* shorted capacitor of tetragonal (P42/nmc) ZrO2 (100) between RuAl(110) electrodes, 8 cation planes thick, clamped to the polar phase's lattice, pseudocubic indices, fourfold axis in the plane along the polar phase's long axis, CsCl-type RuAl strained to fit the film, abrupt single-domain model: r²SCAN+rVV10 (remark: not checked against measurements) second in-plane principal strain ε_2 of the electrode lattice-matched to the film (tension positive) 2.1 %, major principal strain imposed on the electrode to fit the film (positive in tension) 3.9 %
* tetragonal P4mm BaTiO3(001) slab between two VN(001) contacts held at the same potential, 16 cation planes, TiO2-terminated bottom and BaO-terminated top, rock-salt VN electrodes strained to the film, abrupt single-domain model: r²SCAN+rVV10 (remark: not checked against measurements) second in-plane principal strain ε_2 of the electrode lattice-matched to the film (tension positive) -3.2 %, major principal strain imposed on the electrode to fit the film (positive in tension) -3.2 %